Relaxed structures from a DFT study of these cases:
- MoCl5 adsorbed on a full inhibitor layer of iodoethane (bound by EtI → C2H5* + I*; 2.6 per nm²) on bare Mo(110)
- MoCl5 adsorbed on a full inhibitor layer of iodoethane (bound by EtI → C2H5* + I*; 2.6 per nm²), less one molecule per cell, on bare Mo(110)
- the reaction MoCl5 → MoCl4* + Cl* at a full inhibitor layer of iodoethane (bound by EtI → C2H5* + I*; 2.6 per nm²), less one molecule per cell, on bare Mo(110)

They can include metastable forms and reference structures, such as a clean host or a free molecule. Learned potentials proposed many of the starting structures, and made any amorphous part.

A slab (C6Cl5H15I3Mo89, net moment 0.9 μB), relaxed in r2SCAN+rVV10 with the first 44 atoms held:
118
Lattice="12.9631 0 0 -6.1003 11.8623 0 0 0 25" pbc="T T F"
Mo 6.482 0 6
Mo 9.15 0.539 6
Mo 11.819 1.078 6
Mo 1.525 1.618 6
Mo 4.194 2.157 6
Mo 6.863 2.696 6
Mo 9.532 3.235 6
Mo -0.762 3.774 6
Mo 1.906 4.314 6
Mo 4.575 4.853 6
Mo 7.244 5.392 6
Mo -3.05 5.931 6
Mo -0.381 6.47 6
Mo 2.288 7.01 6
Mo 4.957 7.549 6
Mo 7.625 8.088 6
Mo -2.669 8.627 6
Mo 0 9.166 6
Mo 2.669 9.706 6
Mo 5.338 10.245 6
Mo -4.957 10.784 6
Mo -2.288 11.323 6
Mo 0 0 8.223
Mo 2.669 0.539 8.223
Mo 5.338 1.078 8.223
Mo 8.007 1.618 8.223
Mo 10.676 2.157 8.223
Mo 0.381 2.696 8.223
Mo 3.05 3.235 8.223
Mo 5.719 3.774 8.223
Mo 8.388 4.314 8.223
Mo -1.906 4.853 8.223
Mo 0.763 5.392 8.223
Mo 3.431 5.931 8.223
Mo 6.1 6.47 8.223
Mo 8.769 7.01 8.223
Mo -1.525 7.549 8.223
Mo 1.144 8.088 8.223
Mo 3.813 8.627 8.223
Mo 6.482 9.166 8.223
Mo -3.813 9.706 8.223
Mo -1.144 10.245 8.223
Mo 1.525 10.784 8.223
Mo 4.194 11.323 8.223
Mo 11.816 1.093 10.446
Mo 4.201 2.159 10.437
Mo 6.85 2.714 10.436
Mo -3.044 5.922 10.445
Mo -0.397 6.479 10.431
Mo 4.993 7.545 10.431
Mo -2.666 8.628 10.447
Mo 2.682 9.681 10.427
Mo 5.328 10.241 10.426
Mo 6.494 0.009 10.48
Mo 9.133 0.531 10.465
Mo 1.519 1.624 10.496
Mo 9.501 3.224 10.478
Mo -0.762 3.783 10.46
Mo 1.888 4.3 10.486
Mo 4.563 4.851 10.451
Mo 7.254 5.406 10.475
Mo 2.272 6.994 10.463
Mo 7.643 8.107 10.479
Mo 0.008 9.168 10.479
Mo -4.945 10.799 10.48
Mo -2.288 11.311 10.452
Mo 5.422 1.047 12.54
Mo 3.486 5.969 12.539
Mo 4.087 11.345 12.524
Mo 2.691 0.591 12.624
Mo 10.7 2.208 12.583
Mo 5.782 3.733 12.574
Mo -1.892 4.888 12.565
Mo 0.738 5.361 12.637
Mo 8.77 7.068 12.602
Mo -1.539 7.531 12.591
Mo 1.09 8.031 12.602
Mo 3.798 8.632 12.563
Mo 6.438 9.166 12.634
Mo -1.202 10.179 12.609
Mo 6.824 11.825 12.612
Mo 3.126 3.239 12.71
Mo 8.397 4.312 12.668
Mo 6.103 6.505 12.661
Mo -3.741 9.764 12.749
Mo 1.494 10.732 12.713
Mo 8.103 1.633 12.77
Mo 0.297 2.658 12.753
H 10.163 0.063 14.422
C 9.64 1.063 14.44
C 7.345 3.355 14.427
C 7.117 7.481 14.424
H 10.526 1.769 14.547
H 8.964 4.943 14.516
H 5.497 5.91 14.545
H 6.297 3.634 14.712
H 8.164 7.197 14.714
Cl 3.282 1.684 14.836
H 7.415 2.303 14.763
H 7.054 8.52 14.768
Cl 6.115 10.76 14.831
Mo 1.304 0.25 14.855
I 2.364 5.095 14.923
I 2.47 8.964 14.95
I -0.207 11.417 14.925
Cl 0.054 2.354 15.175
C 8.373 4.197 15.163
C 6.083 6.661 15.177
Cl -3.632 9.951 15.16
H 9.154 3.591 15.615
H 5.311 7.303 15.597
C 9.162 0.966 15.91
H 7.946 4.852 15.921
H 8.548 0.075 16.038
H 6.498 6.033 15.965
H 8.579 1.819 16.251
H 10.027 0.869 16.573
Cl 1.29 0.216 17.28

A slab (C6H15I3Mo88), relaxed in r2SCAN+rVV10 with the first 44 atoms held:
112
Lattice="12.9631 0 0 -6.1003 11.8623 0 0 0 25" pbc="T T F"
Mo 6.482 0 6
Mo 9.15 0.539 6
Mo 11.819 1.078 6
Mo 1.525 1.618 6
Mo 4.194 2.157 6
Mo 6.863 2.696 6
Mo 9.532 3.235 6
Mo -0.762 3.774 6
Mo 1.906 4.314 6
Mo 4.575 4.853 6
Mo 7.244 5.392 6
Mo -3.05 5.931 6
Mo -0.381 6.47 6
Mo 2.288 7.01 6
Mo 4.957 7.549 6
Mo 7.625 8.088 6
Mo -2.669 8.627 6
Mo 0 9.166 6
Mo 2.669 9.706 6
Mo 5.338 10.245 6
Mo -4.957 10.784 6
Mo -2.288 11.323 6
Mo 0 0 8.223
Mo 2.669 0.539 8.223
Mo 5.338 1.078 8.223
Mo 8.007 1.618 8.223
Mo 10.676 2.157 8.223
Mo 0.381 2.696 8.223
Mo 3.05 3.235 8.223
Mo 5.719 3.774 8.223
Mo 8.388 4.314 8.223
Mo -1.906 4.853 8.223
Mo 0.763 5.392 8.223
Mo 3.431 5.931 8.223
Mo 6.1 6.47 8.223
Mo 8.769 7.01 8.223
Mo -1.525 7.549 8.223
Mo 1.144 8.088 8.223
Mo 3.813 8.627 8.223
Mo 6.482 9.166 8.223
Mo -3.813 9.706 8.223
Mo -1.144 10.245 8.223
Mo 1.525 10.784 8.223
Mo 4.194 11.323 8.223
Mo 4.201 2.17 10.436
Mo 9.918 5.918 10.45
Mo -0.382 6.488 10.441
Mo -4.95 10.782 10.437
Mo 9.161 0.526 10.453
Mo 11.813 1.083 10.452
Mo 1.531 1.618 10.467
Mo 6.863 2.696 10.462
Mo 9.518 3.239 10.451
Mo -0.761 3.785 10.46
Mo 1.913 4.321 10.467
Mo 4.58 4.85 10.456
Mo 7.25 5.396 10.49
Mo 2.278 7.005 10.467
Mo 4.964 7.551 10.476
Mo 7.619 8.081 10.456
Mo -2.662 8.624 10.454
Mo -0.013 9.172 10.451
Mo 2.683 9.699 10.457
Mo 5.336 10.26 10.458
Mo -2.294 11.328 10.459
Mo 0.381 11.856 10.46
Mo 2.636 0.541 12.584
Mo 5.301 1.024 12.591
Mo 7.986 1.649 12.586
Mo 10.732 2.135 12.603
Mo 0.382 2.694 12.599
Mo 3.097 3.282 12.638
Mo 5.738 3.735 12.617
Mo -1.901 4.848 12.562
Mo 0.753 5.365 12.635
Mo 3.432 5.963 12.598
Mo 8.77 7.06 12.608
Mo -1.551 7.544 12.599
Mo 1.115 8.046 12.592
Mo 3.838 8.662 12.596
Mo 6.529 9.16 12.603
Mo -3.783 9.774 12.581
Mo -1.198 10.19 12.645
Mo 1.493 10.853 12.583
Mo 6.86 11.856 12.631
Mo 8.416 4.272 12.687
Mo 6.127 6.487 12.69
Mo 4.191 11.338 12.692
C 11.314 0.549 14.399
C 7.451 3.163 14.408
C 7.152 7.602 14.375
H 6.961 8.685 14.635
H 3.638 10.802 14.596
H 12.39 0.389 14.688
H 11.131 1.622 14.679
H 7.599 2.082 14.662
H 6.389 3.354 14.716
H 8.923 4.833 14.7
H 5.63 5.962 14.658
H 8.23 7.462 14.67
I 2.654 7.607 14.949
I 1.435 3.715 14.975
I -0.102 11.346 14.967
C 6.256 6.725 15.232
C 4.318 11.495 15.212
C 8.415 3.984 15.256
H 9.236 3.371 15.628
H 9.699 0.183 15.82
H 5.51 7.31 15.767
H 4.886 10.794 15.824
H 6.82 6.113 15.933
H 7.925 4.482 16.094

A slab (C6H15I3Mo88), relaxed in r2SCAN+rVV10 with the first 44 atoms held:
112
Lattice="12.9631 0 0 -6.1003 11.8623 0 0 0 25" pbc="T T F"
Mo 6.482 0 6
Mo 9.15 0.539 6
Mo 11.819 1.078 6
Mo 1.525 1.618 6
Mo 4.194 2.157 6
Mo 6.863 2.696 6
Mo 9.532 3.235 6
Mo -0.762 3.774 6
Mo 1.906 4.314 6
Mo 4.575 4.853 6
Mo 7.244 5.392 6
Mo -3.05 5.931 6
Mo -0.381 6.47 6
Mo 2.288 7.01 6
Mo 4.957 7.549 6
Mo 7.625 8.088 6
Mo -2.669 8.627 6
Mo 0 9.166 6
Mo 2.669 9.706 6
Mo 5.338 10.245 6
Mo -4.957 10.784 6
Mo -2.288 11.323 6
Mo 0 0 8.223
Mo 2.669 0.539 8.223
Mo 5.338 1.078 8.223
Mo 8.007 1.618 8.223
Mo 10.676 2.157 8.223
Mo 0.381 2.696 8.223
Mo 3.05 3.235 8.223
Mo 5.719 3.774 8.223
Mo 8.388 4.314 8.223
Mo -1.906 4.853 8.223
Mo 0.763 5.392 8.223
Mo 3.431 5.931 8.223
Mo 6.1 6.47 8.223
Mo 8.769 7.01 8.223
Mo -1.525 7.549 8.223
Mo 1.144 8.088 8.223
Mo 3.813 8.627 8.223
Mo 6.482 9.166 8.223
Mo -3.813 9.706 8.223
Mo -1.144 10.245 8.223
Mo 1.525 10.784 8.223
Mo 4.194 11.323 8.223
Mo -0.774 3.793 10.443
Mo 4.59 4.852 10.436
Mo 2.688 9.699 10.449
Mo -4.942 10.781 10.442
Mo -2.285 11.311 10.44
Mo 9.158 0.53 10.461
Mo 11.818 1.089 10.467
Mo 1.521 1.616 10.469
Mo 4.182 2.163 10.455
Mo 6.866 2.699 10.458
Mo 9.519 3.239 10.457
Mo 1.909 4.317 10.472
Mo 7.247 5.397 10.484
Mo 9.914 5.921 10.452
Mo -0.376 6.475 10.461
Mo 2.281 7.002 10.451
Mo 4.961 7.553 10.473
Mo 7.618 8.08 10.458
Mo -2.664 8.62 10.459
Mo -0.006 9.18 10.452
Mo 5.341 10.27 10.456
Mo 0.38 11.858 10.459
Mo 2.601 0.543 12.621
Mo 5.327 1.023 12.577
Mo 7.988 1.647 12.588
Mo 10.753 2.139 12.605
Mo 0.422 2.76 12.616
Mo 3.147 3.287 12.637
Mo 5.751 3.728 12.615
Mo -1.887 4.854 12.569
Mo 0.726 5.375 12.644
Mo 3.426 5.927 12.59
Mo 8.757 7.051 12.616
Mo -1.576 7.548 12.596
Mo 1.152 8.094 12.582
Mo 3.818 8.656 12.557
Mo 6.527 9.164 12.612
Mo -3.795 9.791 12.583
Mo -1.198 10.193 12.638
Mo 1.501 10.825 12.602
Mo 6.82 11.809 12.64
Mo 8.415 4.282 12.689
Mo 6.094 6.489 12.687
Mo 4.179 11.334 12.698
C 11.298 0.534 14.414
C 7.445 3.184 14.409
C 7.083 7.609 14.392
H 8.968 4.836 14.62
H 5.553 5.963 14.625
H 6.921 8.697 14.647
H 3.627 10.78 14.604
H 12.361 0.352 14.713
H 11.124 1.609 14.689
H 7.624 2.11 14.673
H 6.379 3.357 14.717
H 8.144 7.429 14.713
I 1.991 2.123 14.946
I 1.925 6.636 14.943
I -0.083 11.344 14.963
C 8.395 4.049 15.222
C 6.119 6.767 15.212
C 4.289 11.487 15.223
H 5.324 7.372 15.647
H 9.184 3.457 15.685
H 9.657 0.18 15.81
H 4.853 10.801 15.856
H 7.887 4.646 15.98
H 6.613 6.192 15.996

A slab (C6Cl5H15I3Mo89, net moment 0.6 μB), relaxed in r2SCAN+rVV10 with the first 44 atoms held:
118
Lattice="12.9631 0 0 -6.1003 11.8623 0 0 0 25" pbc="T T F"
Mo 6.482 0 6
Mo 9.15 0.539 6
Mo 11.819 1.078 6
Mo 1.525 1.618 6
Mo 4.194 2.157 6
Mo 6.863 2.696 6
Mo 9.532 3.235 6
Mo -0.762 3.774 6
Mo 1.906 4.314 6
Mo 4.575 4.853 6
Mo 7.244 5.392 6
Mo -3.05 5.931 6
Mo -0.381 6.47 6
Mo 2.288 7.01 6
Mo 4.957 7.549 6
Mo 7.625 8.088 6
Mo -2.669 8.627 6
Mo 0 9.166 6
Mo 2.669 9.706 6
Mo 5.338 10.245 6
Mo -4.957 10.784 6
Mo -2.288 11.323 6
Mo 0 0 8.223
Mo 2.669 0.539 8.223
Mo 5.338 1.078 8.223
Mo 8.007 1.618 8.223
Mo 10.676 2.157 8.223
Mo 0.381 2.696 8.223
Mo 3.05 3.235 8.223
Mo 5.719 3.774 8.223
Mo 8.388 4.314 8.223
Mo -1.906 4.853 8.223
Mo 0.763 5.392 8.223
Mo 3.431 5.931 8.223
Mo 6.1 6.47 8.223
Mo 8.769 7.01 8.223
Mo -1.525 7.549 8.223
Mo 1.144 8.088 8.223
Mo 3.813 8.627 8.223
Mo 6.482 9.166 8.223
Mo -3.813 9.706 8.223
Mo -1.144 10.245 8.223
Mo 1.525 10.784 8.223
Mo 4.194 11.323 8.223
Mo 9.528 3.235 10.446
Mo 1.894 4.329 10.407
Mo 4.577 4.881 10.448
Mo 7.626 8.081 10.446
Mo -2.671 8.62 10.397
Mo 2.673 9.703 10.444
Mo 5.334 10.263 10.446
Mo -4.944 10.784 10.446
Mo 9.164 0.544 10.47
Mo 11.821 1.084 10.483
Mo 1.523 1.62 10.499
Mo 4.199 2.139 10.465
Mo 6.854 2.692 10.482
Mo -0.762 3.769 10.461
Mo 7.244 5.404 10.462
Mo 9.912 5.919 10.461
Mo -0.387 6.479 10.457
Mo 2.281 7.023 10.458
Mo 4.971 7.552 10.457
Mo -0.016 9.168 10.451
Mo -2.28 11.339 10.48
Mo 0.383 11.856 10.464
Mo 2.989 3.33 12.54
Mo 7.994 1.641 12.568
Mo 10.75 2.158 12.636
Mo 5.756 3.779 12.567
Mo -1.923 4.817 12.603
Mo 0.721 5.412 12.558
Mo 3.44 5.964 12.617
Mo 8.756 7.056 12.584
Mo -1.526 7.561 12.606
Mo 1.157 8.097 12.607
Mo 3.831 8.639 12.596
Mo 6.463 9.085 12.586
Mo -3.792 9.726 12.565
Mo -1.191 10.185 12.582
Mo 1.501 10.86 12.569
Mo 2.704 0.589 12.742
Mo 0.401 2.694 12.724
Mo 8.453 4.268 12.71
Mo 6.134 6.456 12.695
Mo 4.199 11.306 12.672
Mo 6.857 11.779 12.656
Mo 5.297 1.108 12.824
C 11.289 0.423 14.427
C 7.127 7.579 14.404
C 8.768 2.757 14.491
H 3.485 10.811 14.522
H 8.552 5.026 14.58
H 5.711 5.836 14.632
Cl -4.43 11.042 14.566
H 11.209 1.491 14.717
H 8.205 7.461 14.692
H 6.897 8.641 14.679
H 12.308 0.198 14.782
Mo 3.017 2.214 14.822
H 9.765 2.429 14.798
Cl 5.473 2.652 14.849
Cl 2.986 4.65 14.802
H 8.061 1.982 14.851
I -0.871 6.034 14.919
I -0.038 11.045 14.961
I 2.631 8.063 15.077
Cl 0.631 2.487 15.229
C 8.496 4.068 15.212
C 6.245 6.657 15.227
C 4.194 11.428 15.177
H 7.512 4.087 15.672
H 5.434 7.193 15.715
H 9.597 0.155 15.775
H 4.677 10.671 15.794
H 9.265 4.278 15.957
H 6.808 6.082 15.961
Cl 3.36 0.972 16.806
